DFT results

[DFT (r2SCAN)] Mo4CP2 (110) [Pbam]: specific surface energy = 1.83 J m⁻²
[r2SCAN+rVV10] MgB2C2 (001) [Cmce]: specific surface energy = 1.81 J m⁻²
[DFT (r2SCAN)] Lu-Ta-Ru-Sn compound LuTaRu4Sn2 [R-3m], (0001) surface: specific surface energy = 2.13 J m⁻²
[DFT (r2SCAN)] Th-Mn-Al compound ThMn4Al8 [I4/mmm], (100) surface: specific surface energy = 1.51 J m⁻²
[DFT-PBEsol] Li-Ni-Pd compound LiNiPd2 [P4/mmm], (100) surface: specific surface energy = 1.62 J m⁻²
[DFT (r2SCAN)] tantalum molybdenum carbide (Ta4Mo2C5) [R-3m], (01-18) surface: specific surface energy = 2.11 J m⁻²
[DFT (r2SCAN)] Ti-Ag compound TiAg4 [I4/m], (121) surface: specific surface energy = 1.22 J m⁻²
[DFT (r2SCAN)] Sr2Ca2NiMnNb2O12 (010) [Cc]: specific surface energy = 1.45 J m⁻²
[DFT (r2SCAN)] calcium manganese oxide (CaMnO3) [Cmcm], (011) surface: specific surface energy = 1.39 J m⁻²
[DFT (r2SCAN)] zirconium iridium silicide (Zr4IrSi4) [C2/m], (20-1) surface: specific surface energy = 1.87 J m⁻²
[DFT (r2SCAN)] Zr-Nb-Mn-Fe compound ZrNb2MnFe4 [R3m], (10-11) surface: specific surface energy = 2.49 J m⁻²
[DFT (r2SCAN)] holmium palladium arsenide (HoPdAs) [Pnma], (101) surface: specific surface energy = 1.37 J m⁻²